compound & symmetry & system & functional & elastic constant C11 [GPa] & elastic constant C12 [GPa] & elastic constant C13 [GPa] & elastic constant C33 [GPa] & elastic constant C44 [GPa] \\
\hline
Zr2SnHfO8 & I-42m & on the lattice of Zr2SnGeO8 & DFT-PBE & 440.8 & 155.1 & 98.20 & 292.2 & 30.44 \\